Relaxed structures from a DFT study of interstitial B at the C core of the basal 90° Shockley partial in SiC (P63mc)

They can include metastable forms and reference structures, such as a clean host or a free molecule. Learned potentials proposed many of the starting structures, and made any amorphous part.

The defect in the dipole's cell (BC448Si448, net moment 1 μB), relaxed in r2SCAN:
897
Lattice="19.5527 -20.1928 -1.5565 17.7566 20.1928 1.5522 0 0 12.3107" pbc="T T T"
Si 9.001 -2.345 -0.18
C 17.57 -17.966 -0.019
Si 19.361 -17.343 -0.016
C 19.449 -15.45 -0.015
Si 15.935 -14.795 -0.014
Si 21.238 -14.823 -0.016
C 15.969 -12.906 -0.013
C 21.281 -12.921 -0.016
Si 14.205 -12.276 -0.012
Si 19.51 -12.288 -0.014
Si 24.851 -12.312 -0.02
C 14.206 -10.403 -0.011
C 19.521 -10.396 -0.012
C 24.865 -10.401 -0.015
Si 12.431 -9.792 -0.012
Si 17.744 -9.766 -0.011
Si 23.084 -9.757 -0.013
Si 28.432 -9.764 -0.015
C 12.418 -7.92 -0.017
C 17.724 -7.874 -0.008
C 23.077 -7.846 -0.009
C 28.441 -7.834 -0.009
Si 8.884 -7.338 -0.026
Si 14.178 -7.287 -0.009
Si 19.493 -7.242 -0.008
Si 24.859 -7.2 -0.008
Si 30.233 -7.208 -0.017
C 8.89 -5.481 -0.047
C 14.142 -5.412 -0.006
C 19.442 -5.352 -0.006
C 24.831 -5.287 -0.003
C 30.258 -5.291 -0.022
Si 10.653 -4.883 -0.013
Si 5.399 -4.81 -0.029
Si 15.886 -4.752 -0.004
Si 21.206 -4.707 -0.007
Si 32.078 -4.691 -0.014
Si 26.619 -4.619 0.031
C 10.668 -3.053 -0.004
C 5.465 -2.93 -0.037
C 15.793 -2.862 0.002
C 21.093 -2.811 -0.009
C 32.157 -2.785 -0.02
Si 14.013 -2.261 0.004
Si 3.755 -2.234 -0.015
Si 19.275 -2.198 -0.003
Si 24.644 -2.116 0.013
Si 30.37 -2.109 -0.031
C 13.829 -0.373 0.021
C 3.921 -0.337 -0.006
C 19.066 -0.313 0.001
C 35.992 -0.305 -0.013
Si 12.047 0.216 0.047
C 26.564 -2.685 0.091
Si 27.167 0.539 0.37
Si 9.499 0.214 1.096
C 8.082 -2.939 1.407
Si 25.079 0.537 1.404
C 8.969 2.09 1.422
C 20.22 -17.98 1.527
Si 22.028 -17.362 1.529
C 22.113 -15.466 1.524
C 16.802 -15.433 1.523
Si 23.914 -14.851 1.518
Si 18.579 -14.808 1.522
C 13.324 -12.882 1.527
C 18.621 -12.912 1.524
C 23.951 -12.94 1.52
Si 16.855 -12.282 1.525
Si 22.176 -12.296 1.523
C 11.549 -10.409 1.528
C 16.861 -10.399 1.527
C 22.191 -10.395 1.526
C 27.539 -10.412 1.523
Si 9.773 -9.802 1.526
Si 15.086 -9.778 1.528
Si 20.409 -9.762 1.527
Si 25.76 -9.757 1.524
C 9.767 -7.936 1.515
C 15.067 -7.896 1.529
C 20.394 -7.863 1.53
C 25.762 -7.834 1.529
Si 11.537 -7.33 1.527
Si 16.828 -7.258 1.531
Si 22.169 -7.226 1.53
Si 27.548 -7.19 1.534
C 11.523 -5.473 1.529
C 6.263 -5.43 1.515
C 16.78 -5.374 1.535
C 22.122 -5.332 1.532
C 27.556 -5.27 1.546
Si 8.037 -4.832 1.471
Si 13.257 -4.794 1.532
Si 18.533 -4.727 1.534
Si 23.894 -4.676 1.534
Si 29.382 -4.658 1.531
C 2.879 -2.865 1.534
C 13.195 -2.906 1.541
C 18.422 -2.834 1.537
C 23.779 -2.782 1.536
C 29.451 -2.76 1.531
Si 6.315 -2.362 1.506
Si 11.429 -2.327 1.528
Si 16.622 -2.219 1.546
Si 21.944 -2.175 1.534
Si 33.11 -2.175 1.524
C 1.312 -0.317 1.543
C 21.698 -0.292 1.532
C 33.349 -0.282 1.497
Si 3.11 0.303 1.548
Si 19.9 0.329 1.543
Si 35.148 0.336 1.519
Si 29.92 0.394 1.522
C 3.336 2.193 1.54
C 19.728 2.221 1.544
Si 5.164 2.797 1.532
Si 10.755 2.753 1.525
Si 16.156 2.819 1.549
Si 21.47 2.867 1.541
Si 31.852 2.894 1.541
C 5.24 4.697 1.532
C 10.688 4.656 1.533
C 16.069 4.711 1.544
C 21.397 4.752 1.546
C 31.917 4.78 1.541
Si 7.052 5.299 1.512
Si 12.47 5.312 1.542
Si 17.839 5.355 1.544
Si 28.424 5.46 1.548
C 7.075 7.223 1.529
C 12.443 7.223 1.542
C 17.798 7.251 1.544
C 23.119 7.287 1.548
C 28.424 7.325 1.543
Si 10.653 7.848 1.539
Si 16.012 7.868 1.544
Si 21.342 7.891 1.545
Si 26.65 7.92 1.549
C 10.657 9.768 1.542
C 16.006 9.764 1.544
C 21.329 9.77 1.543
C 26.643 9.782 1.541
Si 14.228 10.4 1.544
Si 19.557 10.398 1.543
Si 24.868 10.391 1.542
C 14.249 12.307 1.546
C 19.571 12.289 1.543
C 24.868 12.261 1.537
Si 16.038 12.928 1.545
Si 21.345 12.902 1.54
C 16.091 14.823 1.546
C 21.383 14.783 1.539
Si 17.886 15.45 1.545
C 17.994 17.346 1.547
Si 16.245 17.993 1.546
Si 27.659 -2.093 1.607
C 6.338 -0.482 1.555
C 11.222 -0.442 1.554
C 16.405 -0.333 1.563
Si 14.582 0.279 1.589
C 14.385 2.173 1.555
C 30.078 2.288 1.557
C 24.909 2.388 1.552
Si 26.66 2.994 1.601
C 26.663 4.849 1.574
Si 23.147 5.407 1.552
C 28.151 -0.24 1.737
B 7.784 -0.409 1.803
C 8.77 -0.557 2.872
Si 8.886 -7.329 3.048
C 8.888 -5.462 3.027
Si 8.913 -2.384 2.993
Si 24.685 -2.119 3.045
C 24.413 -0.236 3.001
C 30.812 -0.25 3.013
Si 32.554 0.36 3.049
Si 7.943 2.702 2.99
C 7.953 4.629 3.032
C 17.565 -17.964 3.061
Si 19.356 -17.34 3.063
C 19.446 -15.447 3.062
Si 15.945 -14.781 3.063
Si 21.235 -14.821 3.06
C 15.975 -12.897 3.065
C 21.279 -12.92 3.061
Si 14.207 -12.277 3.068
Si 19.509 -12.287 3.063
Si 24.853 -12.313 3.057
C 14.207 -10.405 3.068
C 19.52 -10.396 3.066
C 24.867 -10.401 3.063
Si 12.434 -9.796 3.066
Si 17.742 -9.768 3.067
Si 23.084 -9.757 3.065
Si 28.432 -9.763 3.064
C 12.422 -7.929 3.064
C 17.723 -7.876 3.07
C 23.078 -7.846 3.068
C 28.441 -7.833 3.074
Si 14.178 -7.287 3.067
Si 19.492 -7.243 3.07
Si 24.859 -7.201 3.068
Si 30.233 -7.208 3.075
C 14.141 -5.41 3.07
C 19.44 -5.353 3.073
C 24.833 -5.29 3.069
C 30.26 -5.291 3.083
Si 10.649 -4.854 3.059
Si 5.41 -4.806 3.068
Si 15.882 -4.748 3.075
Si 21.204 -4.709 3.071
Si 32.084 -4.699 3.072
Si 26.622 -4.622 3.075
C 10.644 -2.987 3.071
C 5.492 -2.924 3.077
C 15.781 -2.855 3.082
C 21.086 -2.816 3.072
C 32.177 -2.804 3.075
C 26.572 -2.689 3.078
Si 13.991 -2.252 3.092
Si 3.769 -2.24 3.08
Si 19.271 -2.199 3.077
Si 30.408 -2.113 3.068
C 13.703 -0.372 3.144
C 3.92 -0.342 3.112
C 19.054 -0.315 3.075
C 35.984 -0.303 3.07
Si 0.482 0.321 3.087
Si 5.706 0.254 3.138
Si 17.255 0.31 3.09
Si 22.558 0.361 3.05
C 6.056 2.13 3.057
C 11.656 2.109 3.095
C 17.074 2.203 3.085
C 22.355 2.248 3.082
C 32.704 2.255 3.073
C 27.523 2.378 3.147
Si 13.452 2.773 3.094
Si 18.827 2.844 3.081
Si 24.07 2.932 3.102
Si 34.478 2.871 3.072
Si 29.273 3 3.091
C 13.376 4.675 3.083
C 18.742 4.731 3.082
C 24.03 4.804 3.101
C 29.297 4.852 3.082
Si 9.758 5.272 3.069
Si 15.157 5.332 3.084
Si 20.501 5.376 3.083
Si 25.782 5.448 3.107
Si 31.067 5.437 3.08
C 9.756 7.202 3.077
C 15.121 7.236 3.083
C 20.463 7.265 3.083
C 25.769 7.315 3.092
Si 7.977 7.859 3.071
Si 13.332 7.858 3.083
Si 18.683 7.879 3.082
Si 23.994 7.909 3.087
Si 29.309 7.92 3.083
C 13.331 9.765 3.083
C 18.672 9.767 3.082
C 23.984 9.777 3.081
Si 11.552 10.416 3.081
Si 16.898 10.399 3.082
Si 22.213 10.398 3.081
C 11.567 12.34 3.084
C 16.917 12.298 3.083
C 22.221 12.282 3.079
Si 13.364 12.949 3.083
Si 18.698 12.92 3.082
Si 23.996 12.885 3.074
C 13.408 14.849 3.083
C 18.75 14.81 3.083
Si 20.535 15.432 3.081
Si 15.217 15.466 3.084
C 15.32 17.364 3.084
Si 18.897 17.98 3.088
Si 11.806 0.205 3.189
Si 27.871 0.566 3.441
C 8.08 -3.004 4.536
Si 8.417 0.227 4.458
Si 29.963 0.541 4.47
C 8.8 2.091 4.542
C 20.218 -17.976 4.6
Si 22.025 -17.355 4.602
C 22.112 -15.461 4.598
C 16.799 -15.434 4.602
Si 18.577 -14.808 4.601
Si 23.913 -14.847 4.593
C 13.321 -12.889 4.606
C 18.62 -12.912 4.603
C 23.95 -12.937 4.595
Si 16.855 -12.281 4.605
Si 22.176 -12.294 4.599
C 11.55 -10.409 4.606
C 16.86 -10.398 4.607
C 22.191 -10.394 4.603
C 27.538 -10.412 4.6
Si 9.774 -9.805 4.6
Si 15.085 -9.776 4.607
Si 20.409 -9.761 4.605
Si 25.76 -9.755 4.602
C 9.768 -7.94 4.587
C 15.066 -7.893 4.608
C 20.395 -7.861 4.608
C 25.761 -7.831 4.607
Si 11.536 -7.33 4.598
Si 16.827 -7.257 4.609
Si 22.172 -7.223 4.607
Si 27.544 -7.18 4.613
C 6.263 -5.453 4.598
C 11.521 -5.471 4.598
C 16.778 -5.373 4.613
C 22.129 -5.326 4.609
C 27.534 -5.246 4.625
Si 8.032 -4.864 4.574
Si 13.259 -4.802 4.613
Si 18.532 -4.727 4.612
Si 23.906 -4.669 4.607
Si 29.337 -4.607 4.608
C 2.881 -2.863 4.618
C 13.201 -2.922 4.627
C 18.42 -2.834 4.615
C 23.813 -2.766 4.599
C 29.334 -2.632 4.603
Si 6.396 -2.286 4.605
Si 16.621 -2.218 4.621
Si 21.955 -2.172 4.604
Si 33.12 -2.175 4.605
C 1.333 -0.316 4.637
C 16.413 -0.332 4.627
C 21.699 -0.292 4.58
C 33.349 -0.283 4.603
Si 14.6 0.282 4.644
Si 19.899 0.328 4.603
Si 35.145 0.337 4.612
Si 25.119 0.388 4.6
C 3.355 2.192 4.628
C 14.4 2.177 4.627
C 19.723 2.221 4.618
C 24.957 2.287 4.633
C 30.136 2.391 4.619
Si 10.688 2.683 4.614
Si 5.194 2.784 4.622
Si 16.164 2.823 4.623
Si 21.464 2.867 4.618
Si 31.885 2.937 4.614
C 10.657 4.617 4.616
C 5.251 4.687 4.612
C 16.073 4.713 4.622
C 21.394 4.753 4.622
C 26.661 4.836 4.649
C 31.937 4.809 4.616
Si 7.061 5.29 4.592
Si 12.454 5.293 4.62
Si 17.841 5.357 4.621
Si 23.141 5.42 4.628
Si 28.424 5.449 4.631
C 7.079 7.218 4.605
C 12.436 7.213 4.619
C 17.8 7.252 4.621
C 23.115 7.295 4.625
C 28.425 7.318 4.624
Si 10.652 7.851 4.616
Si 16.014 7.869 4.62
Si 21.34 7.895 4.622
Si 26.651 7.918 4.627
C 10.657 9.77 4.619
C 16.006 9.765 4.621
C 21.328 9.773 4.619
C 26.644 9.779 4.618
Si 14.229 10.403 4.621
Si 19.557 10.4 4.62
Si 24.87 10.392 4.618
C 14.249 12.31 4.622
C 19.572 12.29 4.62
C 24.87 12.265 4.612
Si 16.038 12.93 4.622
Si 21.347 12.904 4.619
C 16.091 14.824 4.622
C 21.389 14.787 4.619
Si 17.887 15.451 4.623
C 17.994 17.349 4.628
Si 16.243 17.994 4.625
Si 11.434 -2.376 4.65
Si 27.379 -2.065 4.673
C 6.606 -0.386 4.656
Si 3.146 0.303 4.663
Si 26.666 2.975 4.675
C 26.893 -0.232 4.799
C 11.031 -0.548 4.875
C 9.502 -0.556 5.667
Si 8.987 -2.386 6.024
C 17.567 -17.964 6.134
Si 19.357 -17.338 6.137
C 19.447 -15.446 6.139
Si 15.935 -14.795 6.141
Si 21.235 -14.819 6.137
C 15.968 -12.905 6.142
C 21.28 -12.918 6.138
Si 14.205 -12.276 6.143
Si 19.509 -12.287 6.141
Si 24.85 -12.308 6.134
C 14.206 -10.404 6.144
C 19.52 -10.395 6.143
C 24.864 -10.398 6.14
Si 12.431 -9.793 6.145
Si 17.743 -9.766 6.145
Si 23.083 -9.755 6.142
Si 28.432 -9.763 6.14
C 12.417 -7.921 6.144
C 17.724 -7.874 6.147
C 23.077 -7.845 6.146
C 28.441 -7.834 6.146
Si 8.887 -7.353 6.127
Si 14.176 -7.286 6.148
Si 19.493 -7.242 6.147
Si 24.858 -7.199 6.147
Si 30.233 -7.208 6.138
C 8.896 -5.506 6.106
C 19.442 -5.352 6.149
C 30.258 -5.291 6.133
Si 10.654 -4.894 6.149
Si 5.411 -4.805 6.134
Si 21.206 -4.707 6.147
Si 32.077 -4.691 6.141
C 5.495 -2.917 6.13
C 21.093 -2.811 6.145
C 32.156 -2.785 6.135
Si 30.369 -2.109 6.124
C 24.235 -0.261 6.104
C 35.994 -0.304 6.144
C 30.632 -0.216 6.076
Si 22.493 0.352 6.13
Si 32.484 0.371 6.12
Si 7.953 2.732 6.115
C 7.955 4.649 6.135
Si 7.976 7.861 6.148
C 14.139 -5.409 6.154
C 24.831 -5.287 6.152
Si 15.883 -4.75 6.154
Si 26.619 -4.619 6.186
C 10.666 -3.065 6.169
C 15.788 -2.859 6.162
C 26.564 -2.685 6.246
Si 14.005 -2.256 6.169
Si 3.788 -2.235 6.157
Si 19.275 -2.198 6.151
Si 24.644 -2.116 6.167
C 13.8 -0.368 6.192
C 4.043 -0.342 6.21
C 19.065 -0.312 6.153
Si 12.004 0.222 6.247
Si 0.479 0.324 6.16
Si 17.252 0.31 6.167
C 6.093 2.143 6.179
C 11.694 2.117 6.154
C 17.072 2.203 6.164
C 22.346 2.248 6.152
C 32.69 2.256 6.151
C 27.512 2.356 6.226
Si 13.47 2.791 6.159
Si 18.828 2.842 6.16
Si 24.065 2.937 6.155
Si 29.264 2.948 6.174
Si 34.472 2.869 6.152
C 13.384 4.686 6.159
C 18.743 4.73 6.16
C 24.027 4.806 6.159
C 29.29 4.821 6.168
Si 9.76 5.282 6.15
Si 15.162 5.337 6.159
Si 20.502 5.375 6.161
Si 25.781 5.446 6.181
Si 31.06 5.426 6.158
C 9.758 7.209 6.154
C 15.124 7.239 6.159
C 20.464 7.265 6.161
C 25.769 7.313 6.168
Si 13.334 7.858 6.157
Si 18.683 7.88 6.16
Si 23.994 7.908 6.163
Si 29.309 7.921 6.16
C 13.333 9.763 6.158
C 18.672 9.767 6.159
C 23.984 9.776 6.157
Si 11.554 10.412 6.159
Si 16.898 10.399 6.16
Si 22.212 10.395 6.158
C 11.573 12.33 6.162
C 16.917 12.298 6.16
C 22.219 12.276 6.157
Si 13.367 12.946 6.163
Si 18.699 12.92 6.16
Si 23.994 12.873 6.154
C 13.414 14.846 6.165
C 18.751 14.81 6.161
Si 20.536 15.433 6.161
Si 15.22 15.465 6.163
C 15.326 17.363 6.165
Si 18.901 17.981 6.17
Si 5.923 0.246 6.256
Si 27.167 0.539 6.525
Si 9.441 0.206 7.429
C 8.073 -3.032 7.546
Si 8.032 -4.878 7.626
C 33.345 -0.281 7.65
Si 25.079 0.537 7.559
C 8.973 2.099 7.593
C 20.214 -17.977 7.675
Si 22.021 -17.354 7.675
C 22.11 -15.46 7.675
C 16.801 -15.432 7.679
Si 18.579 -14.807 7.678
Si 23.911 -14.845 7.669
C 13.324 -12.883 7.683
C 18.621 -12.912 7.679
C 23.949 -12.935 7.673
Si 16.855 -12.282 7.68
Si 22.175 -12.293 7.678
C 11.549 -10.411 7.685
C 16.861 -10.399 7.682
C 22.19 -10.393 7.681
C 27.539 -10.41 7.679
Si 9.774 -9.806 7.683
Si 15.086 -9.778 7.684
Si 20.408 -9.762 7.683
Si 25.76 -9.755 7.68
C 9.768 -7.941 7.674
C 15.068 -7.896 7.684
C 20.393 -7.862 7.685
C 25.762 -7.833 7.685
Si 11.535 -7.328 7.688
Si 16.829 -7.258 7.686
Si 22.169 -7.226 7.685
Si 27.548 -7.19 7.69
C 6.257 -5.453 7.672
C 11.517 -5.468 7.696
C 16.781 -5.374 7.69
C 22.122 -5.331 7.687
C 27.556 -5.27 7.702
Si 13.251 -4.79 7.693
Si 18.534 -4.727 7.689
Si 23.895 -4.676 7.689
Si 29.382 -4.657 7.687
C 2.882 -2.869 7.686
C 13.183 -2.9 7.708
C 18.425 -2.834 7.692
C 23.779 -2.782 7.691
C 29.451 -2.76 7.687
Si 6.374 -2.355 7.68
Si 11.413 -2.313 7.701
Si 16.625 -2.218 7.7
Si 21.944 -2.175 7.689
Si 33.107 -2.175 7.678
C 1.329 -0.316 7.694
C 16.411 -0.332 7.714
C 21.698 -0.292 7.686
Si 3.138 0.305 7.705
Si 14.594 0.284 7.741
Si 19.901 0.329 7.696
Si 35.141 0.337 7.67
Si 29.919 0.395 7.678
C 3.341 2.197 7.695
C 14.39 2.177 7.71
C 19.728 2.222 7.698
C 30.078 2.288 7.712
C 24.909 2.389 7.707
Si 5.172 2.8 7.691
Si 10.76 2.758 7.683
Si 16.16 2.822 7.704
Si 21.471 2.867 7.696
Si 31.852 2.894 7.696
C 5.242 4.7 7.686
C 10.69 4.66 7.692
C 16.071 4.713 7.7
C 21.397 4.752 7.701
C 26.663 4.849 7.729
C 31.917 4.78 7.696
Si 7.051 5.312 7.668
Si 12.472 5.315 7.698
Si 17.84 5.356 7.699
Si 23.147 5.407 7.707
Si 28.424 5.46 7.703
C 7.074 7.232 7.684
C 12.444 7.226 7.697
C 17.799 7.252 7.699
C 23.119 7.287 7.703
C 28.425 7.324 7.698
Si 10.654 7.852 7.695
Si 16.013 7.87 7.699
Si 21.342 7.891 7.7
Si 26.651 7.919 7.704
C 10.657 9.77 7.698
C 16.006 9.764 7.699
C 21.329 9.769 7.697
C 26.644 9.78 7.696
Si 14.228 10.401 7.699
Si 19.558 10.398 7.698
Si 24.868 10.387 7.696
C 14.25 12.307 7.701
C 19.572 12.289 7.698
C 24.868 12.255 7.692
Si 16.038 12.928 7.7
Si 21.348 12.903 7.696
C 16.092 14.823 7.701
C 21.39 14.785 7.695
Si 17.887 15.449 7.701
C 17.995 17.345 7.704
Si 16.246 17.994 7.702
Si 27.659 -2.093 7.762
C 11.195 -0.422 7.785
Si 26.66 2.994 7.757
C 6.747 -0.519 7.893
C 28.151 -0.239 7.892
C 8.272 -0.525 8.646
Si 8.811 -2.353 9.084
Si 7.936 2.724 9.135
C 17.565 -17.965 9.215
Si 19.355 -17.34 9.215
C 19.446 -15.448 9.217
Si 15.946 -14.782 9.219
Si 21.235 -14.821 9.215
C 15.975 -12.898 9.221
C 21.279 -12.919 9.217
Si 14.207 -12.278 9.223
Si 19.509 -12.288 9.219
Si 24.852 -12.312 9.212
C 14.207 -10.406 9.223
C 19.52 -10.396 9.222
C 24.866 -10.4 9.218
Si 12.433 -9.796 9.223
Si 17.743 -9.768 9.222
Si 23.084 -9.757 9.22
Si 28.432 -9.763 9.221
C 12.422 -7.928 9.221
C 17.724 -7.876 9.225
C 23.077 -7.846 9.223
C 28.441 -7.833 9.229
Si 8.884 -7.336 9.208
Si 14.179 -7.287 9.222
Si 19.492 -7.243 9.225
Si 24.859 -7.201 9.224
Si 30.233 -7.208 9.23
C 8.881 -5.477 9.189
C 14.143 -5.412 9.224
C 19.441 -5.354 9.228
C 24.833 -5.29 9.225
C 30.26 -5.291 9.238
Si 5.407 -4.814 9.218
Si 10.623 -4.833 9.214
Si 15.884 -4.749 9.229
Si 21.205 -4.709 9.226
Si 32.084 -4.699 9.227
Si 26.622 -4.622 9.231
C 5.489 -2.936 9.223
C 10.58 -2.941 9.224
C 15.789 -2.857 9.236
C 21.088 -2.816 9.227
C 32.176 -2.804 9.23
C 26.572 -2.689 9.234
Si 14.002 -2.25 9.246
Si 3.775 -2.246 9.224
Si 19.274 -2.2 9.231
Si 24.685 -2.119 9.2
Si 30.407 -2.113 9.223
C 3.955 -0.347 9.245
C 19.059 -0.315 9.229
C 35.975 -0.302 9.216
C 24.412 -0.236 9.156
C 30.811 -0.25 9.168
Si 0.469 0.323 9.226
Si 17.263 0.311 9.242
Si 22.557 0.361 9.205
Si 32.553 0.36 9.203
C 6.057 2.135 9.212
C 17.077 2.205 9.24
C 22.355 2.248 9.237
C 32.703 2.255 9.228
Si 18.829 2.845 9.236
Si 34.477 2.871 9.226
Si 29.273 3 9.247
C 7.949 4.645 9.185
C 13.381 4.681 9.239
C 18.743 4.732 9.237
C 29.297 4.852 9.237
Si 9.757 5.277 9.224
Si 15.16 5.335 9.24
Si 20.502 5.376 9.238
Si 31.067 5.436 9.236
C 9.756 7.206 9.232
C 15.123 7.239 9.238
C 20.464 7.265 9.238
C 25.77 7.315 9.247
Si 7.976 7.862 9.227
Si 13.333 7.859 9.238
Si 18.684 7.88 9.237
Si 23.994 7.907 9.242
Si 29.309 7.919 9.238
C 13.331 9.765 9.239
C 18.672 9.767 9.237
C 23.984 9.774 9.236
Si 11.552 10.416 9.237
Si 16.898 10.399 9.237
Si 22.211 10.394 9.236
C 11.566 12.341 9.24
C 16.917 12.297 9.238
C 22.217 12.273 9.234
Si 13.364 12.949 9.238
Si 18.698 12.918 9.237
Si 23.991 12.872 9.23
C 13.407 14.849 9.238
C 18.75 14.808 9.238
Si 20.536 15.429 9.235
Si 15.216 15.465 9.238
C 15.317 17.363 9.237
Si 18.902 17.98 9.241
C 13.743 -0.366 9.298
Si 5.756 0.242 9.275
C 11.675 2.118 9.251
C 27.523 2.378 9.303
Si 13.462 2.783 9.25
Si 24.07 2.932 9.257
C 24.03 4.804 9.257
Si 25.782 5.448 9.263
Si 11.878 0.216 9.351
Si 27.871 0.565 9.597
Si 8.334 0.218 10.452
Si 29.964 0.541 10.626
Si 23.912 -14.848 10.748
C 9.767 -7.937 10.749
C 11.515 -5.459 10.745
Si 8.022 -4.855 10.723
C 8.056 -2.991 10.676
C 21.699 -0.292 10.736
C 8.784 2.084 10.666
Si 7.057 5.293 10.745
C 20.217 -17.979 10.753
Si 22.022 -17.358 10.753
C 22.111 -15.463 10.752
C 16.8 -15.435 10.758
Si 18.579 -14.81 10.758
C 13.321 -12.889 10.762
C 18.621 -12.914 10.759
C 23.95 -12.938 10.751
Si 16.855 -12.282 10.761
Si 22.176 -12.295 10.755
C 11.549 -10.409 10.761
C 16.861 -10.399 10.762
C 22.191 -10.395 10.759
C 27.538 -10.413 10.756
Si 9.773 -9.803 10.759
Si 15.086 -9.777 10.761
Si 20.409 -9.761 10.76
Si 25.76 -9.756 10.758
C 15.068 -7.894 10.762
C 20.395 -7.861 10.763
C 25.761 -7.832 10.763
Si 11.533 -7.322 10.75
Si 16.829 -7.258 10.764
Si 22.172 -7.224 10.763
Si 27.543 -7.181 10.768
C 6.258 -5.456 10.752
C 16.781 -5.374 10.767
C 22.129 -5.326 10.765
C 27.534 -5.246 10.781
Si 13.261 -4.804 10.763
Si 18.534 -4.728 10.767
Si 23.906 -4.669 10.763
Si 29.337 -4.607 10.763
C 2.87 -2.869 10.758
C 13.205 -2.928 10.771
C 18.425 -2.835 10.77
C 23.813 -2.766 10.755
C 29.334 -2.632 10.759
Si 11.444 -2.372 10.78
Si 6.367 -2.294 10.758
Si 16.629 -2.219 10.774
Si 21.956 -2.172 10.759
Si 33.12 -2.176 10.76
Si 27.379 -2.065 10.828
C 6.569 -0.4 10.825
C 1.306 -0.316 10.764
C 16.432 -0.333 10.78
C 33.349 -0.283 10.758
Si 3.102 0.306 10.771
Si 14.631 0.286 10.795
Si 19.899 0.328 10.759
Si 35.144 0.336 10.764
Si 25.119 0.388 10.756
C 3.34 2.195 10.767
C 14.408 2.179 10.783
C 19.723 2.221 10.774
C 24.956 2.286 10.788
C 30.136 2.391 10.775
Si 10.685 2.678 10.759
Si 5.177 2.797 10.761
Si 16.168 2.825 10.779
Si 21.464 2.867 10.774
Si 31.886 2.937 10.77
Si 26.666 2.975 10.831
C 10.653 4.614 10.769
C 5.244 4.696 10.761
C 16.075 4.715 10.777
C 21.394 4.753 10.777
C 26.661 4.836 10.805
C 31.937 4.809 10.772
Si 12.452 5.292 10.774
Si 17.843 5.358 10.777
Si 23.141 5.42 10.783
Si 28.424 5.449 10.786
C 7.077 7.22 10.761
C 12.435 7.213 10.775
C 17.8 7.253 10.776
C 23.115 7.294 10.781
C 28.425 7.317 10.779
Si 10.651 7.851 10.772
Si 16.014 7.87 10.776
Si 21.34 7.893 10.778
Si 26.651 7.918 10.784
C 10.656 9.769 10.775
C 16.007 9.765 10.776
C 21.328 9.77 10.776
C 26.644 9.779 10.775
Si 14.229 10.403 10.776
Si 19.556 10.398 10.776
Si 24.869 10.389 10.774
C 14.249 12.31 10.777
C 19.57 12.288 10.776
C 24.868 12.259 10.769
Si 16.038 12.929 10.777
Si 21.345 12.9 10.774
C 16.09 14.823 10.777
C 21.386 14.78 10.773
Si 17.884 15.45 10.775
C 17.99 17.347 10.775
Si 16.239 17.994 10.776
C 11.096 -0.541 10.952
C 26.893 -0.233 10.955
C 9.586 -0.541 11.573
C 30.634 -0.217 12.232
Si 7.931 2.706 12.248
C 24.235 -0.261 12.26
Si 0.475 0.322 12.309
Si 5.723 0.266 12.308
Si 17.254 0.31 12.326
Si 22.492 0.352 12.286
Si 32.487 0.371 12.276
C 6.052 2.143 12.312
C 11.693 2.11 12.302
C 17.073 2.203 12.322
C 22.346 2.247 12.308
C 32.692 2.256 12.307
Si 13.47 2.791 12.312
Si 18.828 2.842 12.317
Si 24.065 2.936 12.311
Si 29.264 2.948 12.33
Si 34.474 2.867 12.309
C 7.947 4.634 12.285
C 13.383 4.684 12.313
C 18.743 4.73 12.316
C 24.027 4.806 12.315
C 29.29 4.821 12.323
Si 9.754 5.274 12.303
Si 15.161 5.337 12.314
Si 20.502 5.375 12.317
Si 25.781 5.446 12.337
Si 31.06 5.426 12.313
C 9.756 7.204 12.309
C 15.124 7.238 12.314
C 20.464 7.265 12.317
C 25.769 7.313 12.324
Si 7.975 7.859 12.304
Si 13.333 7.857 12.312
Si 18.683 7.879 12.316
Si 23.994 7.908 12.32
Si 29.309 7.921 12.316
C 13.333 9.763 12.314
C 18.672 9.766 12.315
C 23.984 9.776 12.315
Si 11.554 10.411 12.314
Si 16.897 10.398 12.315
Si 22.211 10.394 12.314
C 11.573 12.329 12.318
C 16.916 12.297 12.316
C 22.218 12.274 12.312
Si 13.367 12.946 12.318
Si 18.697 12.918 12.315
Si 23.992 12.871 12.308
C 13.414 14.846 12.32
C 18.747 14.808 12.314
Si 20.53 15.429 12.311
Si 15.22 15.464 12.317
C 15.326 17.363 12.318
Si 18.892 17.98 12.314
C 27.512 2.356 12.382
